DFT results

1. adsorbed TiI on Al-terminated Al$_{3}$Ti(110) carrying 10.7 pre-adsorbed C per nm², 1.4 nm² of surface per periodic cell: rev-vdW-DF2 (remark: the surface itself rearranges; the layer has a lower arrangement that the search missed; may include a further rebuilding of the surface) nearest surface Al distance from adsorbate Ti 2.66 Å, nearest-neighbor distance from adsorbate Ti to surface Ti 2.87 Å, nearest surface Al distance from adsorbate I 2.77 Å, intramolecular Ti–I bond length of the adsorbed species 2.91 Å